First-principles data

## a-InGaZnO₄, O atom (bonded to 1 In and 3 Zn at 1.92 to 2.22 Å), pristine, quenched model 8
r2SCAN with semicore states results
remark: such values missed their lab check; a learned potential made the glass; the sign means little, as η is near 1
quadrupole coupling C_Q of ¹⁷O: -2.50 MHz